When a sheet of UNI is calculated with GAM (remark: doubtful), the work function is 4.33 eV.